crystal	space group	system	theory	remark	result
oxygen vacancy in amorphous Ga–Zn–O (Ga:Zn = 1:2)	-	site-averaged	HSE06 + transition-state theory with r2SCAN prefactors	a learned potential made the glass; not checked against measurements	log10 of the lowest-barrier hop's rate per second (charge +2, the vacancy moves, at 100 °C) 3.0; log10 of the lowest-barrier hop's rate per second (charge +2, the vacancy moves, at 250 °C) 5.9; log10 of the lowest-barrier hop's rate per second (charge +2, the vacancy moves, at 400 °C) 7.6
PdY	Cmcm, no. 63	-	DFT (r2SCAN)	not checked against measurements	electron-phonon coupling constant λ 0.290; transport electron-phonon coupling constant λ_tr (along a) 0.296; transport electron-phonon coupling constant λ_tr (along b) 0.302; transport electron-phonon coupling constant λ_tr (along c) 0.300; logarithmic average phonon energy ω_log 11.0 meV